{"formula": "perovskite BaTiO3 with 6 Ti replaced by Hf in a supercell of 8 formula units", "case": "stress-free crystal modeled by one SQS with P4mm symmetry, pseudocubic lattice constants a ≤ b ≤ c", "xc": "PBEsol on r²SCAN+rVV10 geometries", "remark": "this method missed its lab check", "optical permittivity along a": 5.04, "optical permittivity along b": 5.04, "optical permittivity along c": 4.87}
{"formula": "cementite-type Pd3Si", "case": "r2SCAN-relaxed structure, c < a < b", "xc": "hybrid DFT (HSE06)", "ballistic conductance per area (across the (111) plane) [×10¹⁵ S/m²]": 0.245}